Computed values

monoclinic ZrSe2S in P2_1/m
functional: r²SCAN+SOC
remark: The undoped crystal's own electrons and holes change the coefficient by 10 μV/K or more up to 10¹⁸ per cm³ at 600 K and up to 10¹⁹ at 900 K, and the second set's often at heavier doping and lower temperature too. Those values, of which some even have their sign reversed, hang on the gap, and on giving electrons and holes the same relaxation time. r2SCAN usually makes a gap too narrow. HSE06 gives these bands a gap of 1.25 eV
undoped Seebeck coefficient (best conducting, 600 K): -770 μV/K
undoped Seebeck coefficient (best conducting, 900 K): -570 μV/K
undoped Seebeck coefficient (second, 600 K): 706 μV/K
undoped Seebeck coefficient (second, 900 K): 538 μV/K
undoped Seebeck coefficient (third, 600 K): 32 μV/K
undoped Seebeck coefficient (third, 900 K): 95 μV/K

monoclinic KLaGeSe4 in P2_1
functional: r²SCAN and r²SCAN+rVV10
refractive indices for light polarised (at θ = 3° from z and φ = 0° from x): 2.097
refractive indices for light polarised (along b): 2.407
refractive indices for light polarised (at θ = 87° from z and φ = 180° from x): 2.417

monoclinic La(SeO3)F in P2_1/m
functional: r2SCAN meta-GGA
mean phonon frequency (La): 138 cm-1
mean phonon frequency (Se): 249 cm-1
mean phonon frequency (O): 399 cm-1
mean phonon frequency (F): 196 cm-1

MgZn2N2 in P-3m1, holes
functional: r²SCAN+SOC
remark: The undoped crystal's own electrons and holes change the coefficient by 10 μV/K or more up to 10¹⁸ per cm³ at 600 K and up to 10¹⁹ at 900 K, and the second set's often at heavier doping and lower temperature too. Those values, of which some even have their sign reversed, hang on the gap, and on giving electrons and holes the same relaxation time. r2SCAN usually makes a gap too narrow. HSE06 gives these bands a gap of 1.45 eV
Seebeck coefficient at 900 K (doping 1e+18 per cm³): -46 μV/K
Seebeck coefficient at 900 K (doping 1e+19 per cm³): 503 μV/K
Seebeck coefficient at 900 K (doping 1e+20 per cm³): 339 μV/K
Seebeck coefficient at 900 K (doping 1e+21 per cm³): 161 μV/K

tetragonal Ba4OF6 in P4_2/nmc
functional: r2SCAN meta-GGA
remark: without LO-TO splitting
highest zone-center phonon frequency: 364 cm-1

RhBO3 in R-3c, electrons
functional: HSE06+SOC
Seebeck coefficient at 300 K (doping 1e+18 per cm³): -666 μV/K
Seebeck coefficient at 300 K (doping 1e+19 per cm³): -468 μV/K
Seebeck coefficient at 300 K (doping 1e+20 per cm³): -276 μV/K
Seebeck coefficient at 300 K (doping 1e+21 per cm³): -125 μV/K

orthorhombic BaLaAgTe2S in Cmcm, hole carriers
functional: r²SCAN+SOC
highest power factor over relaxation time (300 K): 8.5 ×10¹⁰ W/(m K² s)
highest power factor over relaxation time (600 K): 20 ×10¹⁰ W/(m K² s)
highest power factor over relaxation time (900 K): 32 ×10¹⁰ W/(m K² s)

orthorhombic AgNiAuO4 in Imma
functional: r²SCAN+U
volume: 12.4 Å³/atom

tetragonal MgFeRhO4 in P4_122, at 300 K
functional: r²SCAN+U
frequency below which heat is carried in 100 nm grains (50%): 104 cm-1
frequency below which heat is carried in 100 nm grains (90%): 218 cm-1

orthorhombic Sr2MgSb2 in Cmc2_1
functional: r²SCAN+rVV10 and r²SCAN
strongest Raman line: 108 cm-1
strongest Raman line percent of area: 16
strongest Raman line efficiency: 530 ×10⁻⁹ per cm per sr
total Raman efficiency: 3200 ×10⁻⁹ per cm per sr
mean electronic permittivity: 8.34

PtP2O6F2 in P-3, holes
functional: HSE06+SOC
remark: The holes are so heavy that they may hop rather than move in bands, which the calculation assumes
Seebeck coefficient at 900 K (doping 1e+18 per cm³): 885 μV/K
Seebeck coefficient at 900 K (doping 1e+19 per cm³): 687 μV/K
Seebeck coefficient at 900 K (doping 1e+20 per cm³): 489 μV/K
Seebeck coefficient at 900 K (doping 1e+21 per cm³): 288 μV/K

cinnabar (mercury sulfide) in P3_221
functional: r²SCAN+rVV10
thermal pressure at 300 K (a): 1.2 MPa/K
thermal pressure at 300 K (b): 1.2 MPa/K
thermal pressure at 300 K (c): 1.6 MPa/K

orthorhombic Cd2(OH)3Cl in Pnma
functional: r2SCAN meta-GGA
static dielectric constant: 6.4

monoclinic MgIn2F8 in C2/m
functional: r2SCAN meta-GGA
highest polar longitudinal frequency: 691 cm-1

triclinic TeSe3O in P1
functional: r2SCAN meta-GGA
refractive indices for light polarised (at θ = 77° from z and φ = 15° from x): 2.595
refractive indices for light polarised (at θ = 87° from z and φ = −76° from x): 2.990
refractive indices for light polarised (at θ = 13° from z and φ = −179° from x): 3.234

orthorhombic Ag3PO4 (silver phosphate) in Pmn2_1
functional: r2SCAN meta-GGA
vibrational free energy (50 K): 62 meV/atom
vibrational free energy (100 K): 57 meV/atom
vibrational free energy (200 K): 39 meV/atom
vibrational free energy (298 K): 12 meV/atom
vibrational free energy (600 K): -106 meV/atom
vibrational free energy (1000 K): -318 meV/atom